First-principles data

BiScO3 (R3c), -1% biaxial strain in the (0001) plane by DFT-PBEsol (remark: doubtful) => hole effective mass m_h* harmonically averaged over directions 1.804 m0
weberite-type Y3TaO7 (C222_1, No. 20) by DFT-PBEsol => hole effective mass m_h* harmonically averaged over directions 1.843 m0
cubic diamond (C), (001) biaxial strain, ε = -1% by DFT-PBE => hole effective mass m_h* harmonically averaged over directions 0.341 m0, total energy per atom referenced to zero strain 4.496 meV atom⁻¹, average in-plane stress (tensile positive) -11.91 GPa; vs lab value: unstrained C (diamond, Fd-3m): hole mass = 0.75 m_e (Hall effective mass)
Li2ZrWO6 (R3, No. 146) by PBEsol+U => hole effective mass m_h* harmonically averaged over directions 2.207 m0